Computed values

According to DFT-PBE, a free-standing 2D crystal of MoTe2 (+2% in-plane uniaxial strain perpendicular to the shortest lattice vector) has an in-plane lateral strain of -1.342 %.
According to PBE+D3, SnGeC14 (space group P-4m2) (at a pressure of 8 GPa) has a theoretical Eg (direct) of 1.836 eV.